Calculated properties

Task: estimate the r2SCAN+rVV10 result for Pt$_{4}$SeS$_{3}$ (P$\bar{4}$m2).
Answer: magnetic moment 0.00 μB/atom

Q: What does BEEF-vdW give for GdYO$_{2}$ (P6$_{3}$/mmc)?
A: The magnetic moment is 0.00 μB/atom.

Task: estimate the DFT-r2SCAN result for LaNi5Si2 (Immm).
Answer: magnetic moment 0.00 μB/atom

Task: estimate the r2SCAN+rVV10 result for rocksalt RbI (Fm$\bar{3}$m).
Answer: magnetic moment 0.00 μB/atom

Q: What does DFT-PBEsol give for B2 NiGa?
A: The magnetic moment is 0.00 μB/atom.

Q: What does DFT-HSE06 give for columbite-type MgV2O6 (Pbcn)?
A: The magnetic moment is 0.00 μB/atom.

Task: estimate the r2SCAN+U result for GaV$_{3}$O$_{8}$ (Cm) (remark: the magnetic order is undecided).
Answer: magnetic moment 0.17 μB/atom

Task: estimate the r2SCAN+rVV10 result for CaGeF$_{6}$ (R$\bar{3}$).
Answer: magnetic moment 0.00 μB/atom